First-principles data

formula; space group; case; theory; remark; result
InGaP2; P3m1; (11-20) surface, 8.0 Å film; DFT (PBEsol); -; ionization potential 5.44 eV
tetragonal CuZn2AlSe4; I-42m; Pb substituting for Al (Pb_Al), 1/4 substitution; DFT (PBEsol); doubtful: it includes the strain energy of another functional's geometry; substitution energy E_sub 2.16 eV